First-principles data

At the MACE-MPA-0 (machine-learned potential) level, Ti2NbGe2 [P4/mbm] shows a volume of 16.1 Å³/atom.
According to HSEsol, Ba2IrPtS6 [Fm-3m] (remark: doubtful) has a density of states within about 0.2 eV of the Fermi level of 0.845 states/eV per atom.
At the BEEF-vdW level, Ti3Ru [Fm-3m] (at 5 GPa) shows a density of states within about 0.2 eV of the Fermi level of 1.427 states/eV per atom, a mean Fermi velocity of 3.015 10⁵ m/s, a spin polarisation near the Fermi level of -13.94 % and a largest spin moment on one atom of 0.911 μB.
According to DD-r2SCANH, Fr3RbBrCl3 [Amm2] (on the lattice of Fr3KBrCl3) has a calculated smallest direct gap of 7.226 eV and a median energy of the optical transitions of 13.67 eV.
According to DFT (PBEsol), TaCo2Al5 [I4/mmm] (at 3 GPa) has a volume of 13.2 Å³/atom.
At the DFT (PBEsol) level, Sn6GeSi5 [P3m1] shows a volume of 27.0 Å³/atom.
At the DFT (r2SCAN) level, In7GaP5Sb3 [R3m] (+1.5% biaxial strain in the (0001) plane) shows a lattice constant a of 4.371 Å, a lattice constant c of 84.06 Å, a density of 4.991 g/cm³, a mean distance to the nearest neighbour of 2.582 Å, a shortest distance from Ga to its first shell of neighbours of 2.368 Å and a longest distance from Ga to its first shell of neighbours of 2.671 Å.
At the DFT (r2SCAN) level, NiPbTeO6 [P312] shows a volume of 13.2 Å³/atom.
At the PET-OMat-S (machine-learned potential) level, Sc4CoAu2Ga [R-3m] shows an energy of formation of -0.62 eV/atom.
At the SCAN level, VTaFe4 [F-43m] (remark: doubtful: it includes the strain energy of another functional's geometry) shows an energy of formation of -0.04 eV/atom.
At the WC level, Co2Ru2GeSi [P4mm] (on the lattice of Co2Ni2GeSi) shows a density of states within about 0.2 eV of the Fermi level of 1.215 states/eV per atom.
At the PET-MAD-S 1.6 (machine-learned potential) level, CaLaGaSn [Amm2] shows a shear modulus (Hill average) of 29.16 GPa, a Young's modulus (Hill average) of 73.53 GPa, a Poisson's ratio (Hill average) of 0.261, a longitudinal speed of sound in a polycrystal of 4.162 km/s, a transverse speed of sound in a polycrystal of 2.367 km/s and an elastic Debye temperature of 254.1 K.
According to hybrid DFT (HSE06), Mg2ZnSe2Te [I-4m2] (+1.12% shear strain between [100] and [001]) has a mean distance to the nearest neighbour of 2.573 Å, a shortest distance from Te to its first shell of neighbours of 2.743 Å and a longest distance from Te to its first shell of neighbours of 2.751 Å.
According to EAM (force field), Zr10PdPt [C2/m] has a volume of 22.1 Å³/atom.
According to MS1, HfGaS2 [R-3m] has a calculated band gap of 0.00 eV.
At the DFT (PBEsol) level, Fe4PtPd3 [P4/mmm] shows a density of states within about 0.2 eV of the Fermi level of 0.630 states/eV per atom, a spin polarisation near the Fermi level of -52.04 % and a largest spin moment on one atom of 2.944 μB.
At the OFR2 level, IrAu7 [Fm-3m] shows a volume of 16.7 Å³/atom.
At the DFT (PBEsol) level, LiFeSe2 [I41/amd] shows a lattice constant a of 5.046 Å, a lattice constant c of 10.61 Å, a density of 5.428 g/cm³, a mean distance to the nearest neighbour of 2.415 Å and a shortest distance from Fe to another atom of 2.374 Å.
At the PBEsol+DMFT level, AgCo5Al6 [Cmmm] shows a largest lasting moment of a d shell in the paramagnet of 0.325 μB, a largest instantaneous moment of a d shell of 1.352 μB and a mass enhancement of the quasiparticles of 1.605.
According to DFT (r2SCAN), CdGa2GeAs4 [I-42m] has a bulk modulus of 67 GPa.
At the DFT (LDA) level, In3Al3As5Sb [P3m1] (on the lattice of In3Al3P5Sb) shows a density of states within about 0.4 eV of the Fermi level of 0.067 states/eV per atom.
According to DFT (r2SCAN), Sr2TeSeV4O16 [C2/m] (+1% uniaxial strain along [100]) has an energy relative to the unstrained cell of 0.121 meV/atom and a uniaxial stress, positive in tension of 0.542 GPa.
At the DFT (r2SCAN) level, La2Ni2SnSiP2 [P4mm] shows an energy of formation of -0.94 eV/atom.
At the hybrid DFT (HSE06) level, ZnSiP2 [Pna21] (-1.5% uniaxial strain along [100]) shows a calculated smallest direct gap of 2.063 eV, a median energy of the optical transitions of 5.543 eV, an energy relative to the unstrained cell of 2.122 meV/atom and a uniaxial stress, positive in tension of -2.276 GPa. In experiments on unstrained ZnSiP2 (I-42d), the smallest direct gap is 3.03 eV (80 K, thermoreflection).